Computed values

| crystal | space group | method | result |
|---|---|---|---|
| VMnRuAl | P4mm | r2SCAN | Vzz at the V nucleus 0.35 ×10²¹ V/m²; EFG asymmetry (V) 0.00; magnitude of the V quadrupole coupling constant 0.435 MHz; maximum vanadium nuclear quadrupole resonance (NQR) frequency 0.093 MHz; Vzz at the Mn nucleus -0.53 ×10²¹ V/m²; EFG asymmetry (Mn) 0.00 |
| Cs2CrCl5 | P4/mmm | r²SCAN+U+rVV10 | Vzz at the Cs nucleus 5.88 ×10²¹ V/m²; EFG asymmetry (Cs) 0.39; magnitude of the Cs quadrupole coupling constant 0.487 MHz; maximum cesium nuclear quadrupole resonance (NQR) frequency 0.103 MHz; Vzz at the Cr nucleus 7.18 ×10²¹ V/m²; EFG asymmetry (Cr) 0.00 |
| ClO2SbV | P21/m, no. 11 | r²SCAN+U | Vzz at the V nucleus 4.65 ×10²¹ V/m²; EFG asymmetry (V) 0.49; magnitude of the V quadrupole coupling constant 5.85 MHz; maximum vanadium nuclear quadrupole resonance (NQR) frequency 1.22 MHz; Vzz at the Sb nucleus -33.6 ×10²¹ V/m²; EFG asymmetry (Sb) 0.65 |
| AgS4SrTa | P21/m, no. 11 | r²SCAN+rVV10 | Vzz at the Ta nucleus -16.4 ×10²¹ V/m²; EFG asymmetry (Ta) 0.36; magnitude of the Ta quadrupole coupling constant 1257 MHz; maximum tantalum nuclear quadrupole resonance (NQR) frequency 266 MHz |
| CaPd10Sr | Pmmm, no. 47 | r2SCAN | Vzz at the Sr nucleus 4.83 ×10²¹ V/m²; EFG asymmetry (Sr) 0.02; magnitude of the Sr quadrupole coupling constant 35.6 MHz; maximum strontium nuclear quadrupole resonance (NQR) frequency 5.94 MHz; Vzz at the Ca nucleus 2.65 ×10²¹ V/m²; EFG asymmetry (Ca) 0.03 |
| YZrAs2 | R-3m | r2SCAN | Vzz at the As nucleus -0.59 ×10²¹ V/m²; EFG asymmetry (As) 0.00; magnitude of the As quadrupole coupling constant 4.45 MHz; maximum arsenic nuclear quadrupole resonance (NQR) frequency 2.23 MHz |
| LuCuSn | P63mc | r2SCAN | Vzz at the Lu nucleus -3.79 ×10²¹ V/m²; EFG asymmetry (Lu) 0.00; magnitude of the Lu quadrupole coupling constant 320 MHz; maximum lutetium nuclear quadrupole resonance (NQR) frequency 68.5 MHz; Vzz at the Cu nucleus -0.28 ×10²¹ V/m²; EFG asymmetry (Cu) 0.00 |
| C12H13NO2 | P21, no. 4 | r²SCAN+rVV10 | Vzz at the N nucleus -7.85 ×10²¹ V/m²; EFG asymmetry (N) 0.18; magnitude of the N quadrupole coupling constant 3.88 MHz; maximum nitrogen nuclear quadrupole resonance (NQR) frequency 3.08 MHz |
| BaClCuO2 | Cmcm, no. 63 | r2SCAN | Vzz at the Ba nucleus -1.89 ×10²¹ V/m²; EFG asymmetry (Ba) 0.42; magnitude of the Ba quadrupole coupling constant 10.8 MHz; maximum barium nuclear quadrupole resonance (NQR) frequency 5.56 MHz; Vzz at the Cu nucleus -13.0 ×10²¹ V/m²; EFG asymmetry (Cu) 0.13 |
| O3Sr2Zn | Immm, no. 71 | r2SCAN | Vzz at the Sr nucleus 0.50 ×10²¹ V/m²; EFG asymmetry (Sr) 0.90; magnitude of the Sr quadrupole coupling constant 3.72 MHz; maximum strontium nuclear quadrupole resonance (NQR) frequency 0.577 MHz; Vzz at the Zn nucleus 20.6 ×10²¹ V/m²; EFG asymmetry (Zn) 0.01 |
| AsCl6Na2Tl | R3, no. 146 | r²SCAN+rVV10 | Vzz at the Tl nucleus 3.75 ×10²¹ V/m²; EFG asymmetry (Tl) 0.00; Vzz at the As nucleus -0.58 ×10²¹ V/m²; EFG asymmetry (As) 0.00; magnitude of the As quadrupole coupling constant 4.39 MHz; maximum arsenic nuclear quadrupole resonance (NQR) frequency 2.19 MHz |
| Au4Ba3Zn2 | C2/m, no. 12 | r2SCAN | Vzz at the Zn nucleus 7.98 ×10²¹ V/m²; EFG asymmetry (Zn) 0.08; magnitude of the Zn quadrupole coupling constant 23.6 MHz; maximum zinc nuclear quadrupole resonance (NQR) frequency 7.06 MHz |
| C9H14N4NiS4 | P-1, no. 2 | r²SCAN+rVV10 | Vzz at the Ni nucleus -14.2 ×10²¹ V/m²; EFG asymmetry (Ni) 0.03; magnitude of the Ni quadrupole coupling constant 55.5 MHz; maximum nickel nuclear quadrupole resonance (NQR) frequency 27.8 MHz |
| C13H18N2O3Sn | P-1, no. 2 | r²SCAN+rVV10 | Vzz at the Sn nucleus -51.0 ×10²¹ V/m²; EFG asymmetry (Sn) 0.14 |
| O4PdTi | Cmmm, no. 65 | r2SCAN | Vzz at the Ti nucleus -1.90 ×10²¹ V/m²; EFG asymmetry (Ti) 0.96; magnitude of the Ti quadrupole coupling constant 11.4 MHz; maximum titanium nuclear quadrupole resonance (NQR) frequency 2.19 MHz |
| Br4IMn | C2/c, no. 15 | r²SCAN+U+rVV10 | Vzz at the Mn nucleus 0.90 ×10²¹ V/m²; EFG asymmetry (Mn) 0.83; magnitude of the Mn quadrupole coupling constant 7.14 MHz; maximum manganese nuclear quadrupole resonance (NQR) frequency 1.94 MHz; Vzz at the I nucleus 144 ×10²¹ V/m²; EFG asymmetry (I) 0.05 |
| Sr4Hf3ZrO12 | P-1 | r2SCAN | Vzz at the Zr nucleus 1.05 ×10²¹ V/m²; EFG asymmetry (Zr) 0.42; magnitude of the Zr quadrupole coupling constant 4.46 MHz; maximum zirconium nuclear quadrupole resonance (NQR) frequency 1.30 MHz |
| HMg2O5P | Pnma, no. 62 | r2SCAN | Vzz at the H nucleus 4.25 ×10²¹ V/m²; EFG asymmetry (H) 0.06; magnitude of the H quadrupole coupling constant 0.294 MHz; maximum hydrogen nuclear quadrupole resonance (NQR) frequency 0.225 MHz; Vzz at the P nucleus -1.38 ×10²¹ V/m²; EFG asymmetry (P) 0.74 |
| MnO4Se | Cmcm, no. 63 | r²SCAN+U | Vzz at the Mn nucleus -3.68 ×10²¹ V/m²; EFG asymmetry (Mn) 0.30; magnitude of the Mn quadrupole coupling constant 29.4 MHz; maximum manganese nuclear quadrupole resonance (NQR) frequency 8.66 MHz; Vzz at the Se nucleus 1.86 ×10²¹ V/m²; EFG asymmetry (Se) 0.97 |
| CdCl5NaTl2 | Cmc21, no. 36 | r²SCAN+rVV10 | Vzz at the Na nucleus -1.08 ×10²¹ V/m²; EFG asymmetry (Na) 0.71; magnitude of the Na quadrupole coupling constant 2.73 MHz; maximum sodium nuclear quadrupole resonance (NQR) frequency 1.47 MHz; Vzz at the Cd nucleus 3.61 ×10²¹ V/m²; EFG asymmetry (Cd) 0.64 |
| GaPtScY | Amm2, no. 38 | r2SCAN | Vzz at the Y nucleus -4.65 ×10²¹ V/m²; EFG asymmetry (Y) 0.12; Vzz at the Sc nucleus 1.22 ×10²¹ V/m²; EFG asymmetry (Sc) 0.09; magnitude of the Sc quadrupole coupling constant 6.47 MHz; maximum scandium nuclear quadrupole resonance (NQR) frequency 1.39 MHz |
| O3SnZn | R-3c, no. 167 | r2SCAN | Vzz at the Zn nucleus 15.7 ×10²¹ V/m²; EFG asymmetry (Zn) 0.00; magnitude of the Zn quadrupole coupling constant 46.4 MHz; maximum zinc nuclear quadrupole resonance (NQR) frequency 13.9 MHz; Vzz at the Sn nucleus -0.36 ×10²¹ V/m²; EFG asymmetry (Sn) 0.00 |
| Cs2O3Zr | Cmcm, no. 63 | r2SCAN | Vzz at the Cs nucleus -5.89 ×10²¹ V/m²; EFG asymmetry (Cs) 0.51; magnitude of the Cs quadrupole coupling constant 0.489 MHz; maximum cesium nuclear quadrupole resonance (NQR) frequency 0.102 MHz; Vzz at the Zr nucleus -6.20 ×10²¹ V/m²; EFG asymmetry (Zr) 1 |
| CaLaRh2Al4 | Amm2 | r2SCAN | Vzz at the Ca nucleus -3.82 ×10²¹ V/m²; EFG asymmetry (Ca) 0.78; magnitude of the Ca quadrupole coupling constant 3.77 MHz; maximum calcium nuclear quadrupole resonance (NQR) frequency 0.755 MHz; Vzz at the La nucleus 6.37 ×10²¹ V/m²; EFG asymmetry (La) 0.32 |